First-principles data

Ru5Si3 (space group Cm), 99Ru Mössbauer spectrum
functional: DFT (r2SCAN)
mean isomer shift δ with respect to metallic ruthenium: -0.44 mm/s